{"formula": "Ir3Pt2P2", "sg": "R-3m", "xc": "r2SCAN+rVV10", "density [g/cm³]": 16.53, "energy above competing phases [meV/atom]": 43, "cohesive energy [eV/atom]": 6.39, "states at Fermi level [per eV per atom]": 0.34}
{"formula": "chromium(II) sulfide", "sg": "P21/c", "experiment": "CrS (phase not stated): density = 3.97 g/cm³ (powder)", "xc": "HSE06", "calculated least direct gap [eV]": 2.14, "density [g/cm³]": 4.00}